Calculated properties

In experiments on Sr2Nb2O7 (layered perovskite, Cmc21), the band gap is 3.9 eV. r2SCAN+D3(BJ) predicts that strontium pyroniobate (Sr$_{2}$Nb$_{2}$O$_{7}$) (space group #12) has a calculated smallest valence-to-conduction band gap at the same k-point of 4.728 eV.

MACE-MPA-0 (machine-learned potential) predicts that Sr$_{2}$InReO$_{6}$ (space group #14) has an enthalpy of formation of -2.28 eV atom⁻¹.

DFT-r2SCAN predicts that Hg$_{2}$GePbP$_{4}$ (space group #82) has an elastic stiffness c44 of 43.39 GPa, a Poisson's ratio (Voigt–Reuss–Hill average) of 0.287, a longitudinal wave velocity of the polycrystalline aggregate of 3.982 km s⁻¹, a polycrystalline shear wave velocity of 2.175 km s⁻¹ and an elastic Debye temperature θ$_{D}$ of 248.2 K.

HISS gives Sr$_{2}$NiPt$_{5}$Ga$_{8}$ (space group #139) (near configuration) (remark: doubtful) a density of states N(E) averaged over approximately E$_{F}$ ± 0.4 eV of 0.309 states/eV per atom.

HSEsol gives a 2D slab of SnPt$_{2}$Se$_{6}$ (space group #162) (2 ML) a calculated bandgap energy of 1.89 eV.

DFT-PBEsol gives a neutral O vacancy (next to 2 Nb) in K3TiNb2O9 (space group P-3m1) (30-atom cell) a density of states N(E) averaged over approximately E$_{F}$ ± 0.4 eV of 0.001 states/eV per atom.

vdW-DF3-opt2 predicts that a (100)-oriented surface of SrCo$_{2}$GeN (space group #63) (film 3.9 angstroms in thickness) (remark: doubtful: it includes the strain energy of another functional's geometry) has a specific surface energy of 1.48 J/m2.

DFT-r2SCAN predicts that $\mathrm{Ag_{Ti}}$ in C54-titanium disilicide (1 in every 12 substituted) has a density of states N(E) averaged over approximately E$_{F}$ ± 0.4 eV of 0.341 states/eV per atom.